Computed values

PBEsol predicts that in-plane In diffusion at the Ir(111)/TiN(111) coincidence interface (Ti-terminated TiN) (16:13 supercell match, relative rotation 13.9°, with the strain (0.8% and 0.8%) applied to TiN) (remark: the same calculation in r2SCAN missed its lab check; an idealized interface; metastable, as the host can rebuild around the defect) has a migration energy of the substitutional indium–iridium vacancy complex along [-101] of 2.69 eV and a migration energy of the substitutional indium–iridium vacancy complex along [1-21] of 2.69 eV.